## Ga4NP2As (P3m1)
HLE17 results
density of electronic states g(E) within roughly 0.2 eV on either side of the Fermi level: 0.052 states/eV per atom

## Y$_5$SbBi$_4$(100) surface (No. 71), thickness t = 4.4 Å
PBEsol results
EA: 3.79 eV

## Cd8Se3Te5 (Cm)
DD-PBE0 results
calculated widest band gap in the vicinity of the Fermi level: 1.050 eV
calculated energy gap between occupied and unoccupied states: 1.050 eV

## Chevrel-phase Mo$_3$Se$_4$, Cd$_{\mathrm{Mo}}$, 1 out of 12
SCAN results
remark: doubtful: it includes the strain energy of another functional's geometry
ΔE$_{sub}$: 1.74 eV

## Ti$_3$Sn (No. 221), As$_{\mathrm{Sn}}$, 1 out of 8
r2SCAN+D3(BJ)-ATM results
density of electronic states g(E) within roughly 0.4 eV on either side of the Fermi level: 1.288 states/eV per atom

## Ca$_2$TiRh$_4$As$_3$ (No. 115), Pb$_{\mathrm{As}}$ (4-fold site), 1 out of 9
LDA results
density of electronic states g(E) within roughly 0.4 eV on either side of the Fermi level: 0.655 states/eV per atom

## Cu$_2$Al$_5$, (101) film, ≈8 Å thick, Cu → Co substitution at the outermost Cu sites
PBEsol results
⟨d$_{NN}$⟩: 2.571 Å
geometric thickness (center to center of the outermost atoms): 7.654 Å
shortest interatomic distance between a substituted site and the remainder of the film: 2.402 Å

## Zr$_3$S$_5$Te (No. 157)
LDA results
remark: doubtful: it includes the strain energy of another functional's geometry
E$_f$: -1.54 eV atom⁻¹

## Sr$_2$Sc$_2$Ag$_2$TeSe$_5$ (No. 8)
PET-OMat-S+D3(BJ) (machine-learned potential) results
transverse elastic wave velocity in the polycrystal: 2.173 km s⁻¹
Debye temperature (elastic): 250.0 K

## CaPt$_4$Ga$_6$ (No. 187)
r2SCAN+SOC results
density of electronic states g(E) within roughly 0.4 eV on either side of the Fermi level: 0.360 states/eV per atom

## ordered Hg$_{0.75}$Zn$_{0.25}$Se(100) surface (No. 121), thickness t = 12.0 Å
HSE06 results
calculated electronic band gap: 1.31 eV

## SrAg$_2$GeSi (No. 107)
PET-OMat-S (machine-learned potential) results
elastic stiffness coefficient c$_{44}$: 41.35 GPa
Hill-averaged Poisson ratio: 0.265
longitudinal sound speed in the polycrystalline material: 4.169 km s⁻¹
transverse elastic wave velocity in the polycrystal: 2.359 km s⁻¹
Debye temperature (elastic): 281.9 K

## La4RuSn (C2/c)
r2SCAN results
remark: doubtful: the cell's symmetry or starting geometry may have kept it from a lower structure
density of electronic states g(E) within roughly 0.4 eV on either side of the Fermi level: 0.909 states/eV per atom

## In$_2$Te(0001) surface (No. 164), thickness t = 16.6 Å
LDA results
γ$_{surf}$: 0.52 J m⁻²

## FePd2Cu (P4/mmm), (110) surface, 5.8 Å film
r2SCAN results
⟨d$_{NN}$⟩: 2.579 Å
height difference between the highest and lowest nuclei in the film: 3.926 Å
shortest interatomic distance d$_{min}$: 2.535 Å

## Lu$_2$Pt(010) surface (No. 62), thickness t = 9.2 Å
rMS-RPBEl results
E$_{vac}$ − E$_F$: 3.08 eV

## La$_3$Zn$_2$Ga(100) surface (No. 65), thickness t = 5.2 Å
r2SCAN results
E$_{vac}$ − E$_F$: 2.70 eV

## Pd$_8$Au$_2$Te(100) surface (No. 12), thickness t = 13.7 Å
PET-MAD-S 1.6 (machine-learned potential) results
γ$_{surf}$: 1.56 J m⁻²

## CaPd$_2$Zn$_2$ (No. 139)
rMS-RPBEl results
density of electronic states g(E) within roughly 0.4 eV on either side of the Fermi level: 0.326 states/eV per atom

## MoSSe (No. 160)
HISS results
conduction-band effective mass: 0.57 m0

## CdHg2ZnS4 (P3m1), (11-20) surface, 6.1 Å film
r2SCAN results
EA: 4.25 eV

## Mg$_3$La$_3$Cu$_3$As$_2$P$_4$ (No. 8)
r2SCAN results
remark: doubtful
conduction-band effective mass: 0.51 m0

## CoGaGe (F-43m), (110) surface, 5.9 Å film
LDA results
E$_{vac}$ − E$_F$: 4.78 eV

## Sr$_2$VN$_3$ (No. 15), Ta$_{\mathrm{V}}$, 1 out of 4
HSE06 results
calculated widest band gap in the vicinity of the Fermi level: 2.760 eV
calculated energy gap between occupied and unoccupied states: 2.760 eV

## CeSbTe, (001) film, ≈9 Å thick, Te → S substitution at the outermost Te sites
WC results
magnetic moment per atom: 0.23 Bohr magnetons per atom

## CsZnInCl$_6$ (No. 149), neutral V$_{\mathrm{Cl}}$, 27-atom host supercell
r2SCAN results
net μ$_{spin}$ per cell: 1 μB
maximum site-projected spin moment: 0.268 μB

## In$_7$GaSe$_6$S$_2$ (No. 1), neutral V$_{\mathrm{In}}$ (site 4 of 7), 32-atom simulation cell, with respect to the elemental phases
r2SCAN+D3(BJ) results
energy of formation: 2.66 eV

## Pd$_2$Ag$_7$ (No. 189), In$_{\mathrm{Ag}}$ (13-fold site), 1 out of 21
r2SCAN+rVV10 results
remark: doubtful: it includes the strain energy of another functional's geometry
ΔE$_{sub}$: -0.76 eV

## MnFeRh4Al2 (P4/mmm), Ag substituting for Rh, 1 in 16
LDA results
remark: doubtful: it includes the strain energy of another functional's geometry
ΔE$_{sub}$: 1.60 eV

## CsPbTlBr$_6$(11$\bar{2}$0) surface (No. 149), thickness t = 15.1 Å
r2SCAN+rVV10 results
EA: 5.21 eV

## WCo$_2$Pt (No. 119), neutral V$_{\mathrm{Co}}$ (site 2 of 2), 36-atom host supercell
BEEF-vdW results
density of electronic states g(E) within roughly 0.4 eV on either side of the Fermi level: 0.978 states/eV per atom
electron spin polarization in an energy window around E$_F$: -33.72 %
net μ$_{spin}$ per cell: 13.1 μB
maximum site-projected spin moment: 1.164 μB

## LaMnFeSi$_2$ (No. 119)
PET-OMat-S (machine-learned potential) results
volume per atom: 16.8 A^3/atom